Calculated properties

With r²SCAN+rVV10, we obtain for K$_{4}$HfS$_{4}$ (#2) a mean atoms-in-molecules (AIM) charge on K of 0.82 e, a mean atoms-in-molecules (AIM) charge on Hf of 2.09 e and a mean atoms-in-molecules (AIM) charge on S of -1.34 e.
With r²SCAN, we obtain for TiRhPt$_{4}$ (#12) a L* of 85, a CIELAB a* of 0.00, a CIELAB b* of -2 and a C*$_{ab}$ of 2.
With r²SCAN, we obtain for Ag$_{4}$Au$_{3}$In (#71) an interband imaginary permittivity ε″ at 3 eV of 5.3 and an interband imaginary permittivity ε″ at 5 eV of 3.8.
With r²SCAN, we obtain for KSeO$_{2}$Cl (#11) a theoretical energy gap of 2.26 eV.